1. P on Si's site near the interface of SiO2 on Si(001) (model 3), d = 1.5 Å from interface 2 into a-SiO2, local coordination 4 × O: HSE06 (remark: one site in one model; one charge is only metastable; includes a wider rearrangement of the stack; not converged with the cell's size; this method missed its lab check) ε(+1/-1) − E_VBM, Si 1.48 eV, trap level depth Ec − Et for the +1/-1 transition, relative to Ec of silicon -0.35 eV, Et − Ev (+1/-1), a-SiO2 5.53 eV, trap depth below the conduction band of amorphous SiO2, +1/-1 transition 1.94 eV, ε(0/-1) − E_VBM, Si 1.42 eV, trap level depth Ec − Et for the 0/-1 transition, relative to Ec of silicon -0.30 eV